Simulation summary

In experiments on V2Zr (Fd-3m), the band gap is 0 eV (a metal, no gap). When cubic Laves phase V<sub>2</sub>Zr is calculated with r2SCAN+SOC, the calculated bandgap is 0.0 eV. We ran HSEsol on Sn<sub>4</sub>SrBa<sub>3</sub>O<sub>12</sub> [Pmm2] and found that its calculated bandgap is 2.8 eV.